According to transition-state theory on r2SCAN+rVV10, tricarbonyl(trimethylenemethane)ruthenium adsorbed on a full inhibitor layer of pentanenitrile (bound by BuCN → C5H8N* + ½ H2; 2.8 per nm²), less one molecule per cell, on bare TiN(100) slab (1.78 nm² cell, gas at 10 Pa) (remark: not checked against measurements; with estimated vibrations) has a log10 of the fractional coverage of physisorbed or chemisorbed intact molecules in equilibrium with the gas at 250 °C, not counting reactions of -2.0.
According to transition-state theory on rev-vdW-DF2//r2SCAN+rVV10, H2O adsorbed on a full inhibitor layer of isopropanol (bound by iPrOH → C3H7O* + ½ H2; 3.4 per nm²) on clean Cu(111) surface (1.48 nm² cell) (remark: r2SCAN+rVV10 missed its lab check on layers' densities and losses) has an Arrhenius parameter Ea of molecular desorption at 250 °C of 0.19 eV, a log10 of the rate constant for non-dissociative desorption in s⁻¹ at 150 °C of 11.8, a log10 of the rate constant for non-dissociative desorption in s⁻¹ at 250 °C of 12.2, a log10 of the rate constant for non-dissociative desorption in s⁻¹ at 350 °C of 12.5 and a log10 of the rate constant for non-dissociative desorption in s⁻¹ at 450 °C of 12.7.